DFT results

[DFT-r2SCAN] V12Sn3P [Pmmm]: DOS at E_F = 0.77 per eV per atom
[DFT-r2SCAN] rhombohedral CaAu4Ga2Al [R-3m]: DOS at E_F = 0.29 per eV per atom